{"compound": "Ru", "measured": "bulk modulus 320.8 GPa (hcp)", "method": "DFT (r2SCAN)", "bulk modulus K [GPa]": 340}